r²SCAN+rVV10 predicts that Rb3InS3 in C2/m, #12 (300 K) has a phonon frequency at which cumulative κ_lat reaches 50% of the total of 23 cm^-1 and a phonon frequency at which cumulative κ_lat reaches 90% of the total of 83 cm^-1.